DFT results

interstitial H atom near the interface of a SiO$_2$ layer on Si(001), amorphous SiO$_2$ layer, 0.4 Å away from interface 1, bonded to 1 oxygen when the charge is +1 and to 1 silicon when it is -1
functional: HSE06
remark: one site in one model; its rebonding leaves an atom further out short of a bond; this method missed its lab check
29Si isotropic hyperfine interaction at the main spin-bearing atom, charge state 0: -237.3 MHz